Calculated properties

compound & space group & case & functional & calculated band gap [eV] \\
\hline
niobium zirconium oxide (NbZrO$_4$) & P$\bar{4}$m2 & - & PBEsol & 0.00 \\
Fe2HF & P-4m2 & at 6 GPa & PBEsol & 0.00 \\
Ga$_8$Se$_7$S & Pm & - & LDA & 0.80 \\
Ta$_6$CN$_2$ & P$\bar{3}$1c & - & rSCAN & 0.00 \\
InGaAl2O6 & Cm & +1.5% biaxial strain in the (010) plane & PBEsol & 2.42 \\
tetragonal Al$_{2}$GaInN$_{4}$ & P$\bar{4}$2m, No. 111 & at 5 gigapascals & PBE & 1.92 \\
W$_4$Se$_3$Te$_5$ & P3m1 & ε$_{biax}$ = +0.8% in the (0001) plane & rev-vdW-DF2 & 0.58 \\
silver copper tantalum sulfide (AgCuTa$_2$S$_6$) & Cmmm & - & PBEsol & 0.00 \\
huntite-type YGa$_3$B$_4$O$_{12}$ & - & - & HSE06 & 6.34 \\
Sr2HfSnO6 & I4/m & - & r2SCAN & 4.99 \\
calcium carbonate & Pnma & - & PBEsol+D3(BJ) & 4.69 \\
TlI & - & sheet, +4.5% biaxial strain in its plane & PBE0@PBE & 4.41 \\